Co₂Cu₃In₅ in P3m1, trigonal, at 8 gigapascals by DFT-PBEsol (remark: doubtful: the cell isn't fully relaxed) → calculated band gap 0.0 eV
La2ScInN in P4/mmm by WC → mean atomic volume 23 Å³ per atom
sulphur hexafluoride in Im3̄m, cubic, at 6 gigapascals by vdW-DF (remark: doubtful) → harmonic mean of the directional hole effective masses 5.046 m_0
Na₂Se₅ in C2/m, monoclinic, shear strain of +1.5% between the [001] and [010] directions by G0W0+BSE → median photon energy of the optical transitions 3.405 eV